DFT results

1. CuPt-ordered AlGaAs<sub>2</sub>, -0.75% strain applied along the [0001] axis: GFN1-xTB (tight binding) (remark: without LO-TO splitting) highest phonon wavenumber at q = 0 (without LO–TO splitting) 327 cm⁻¹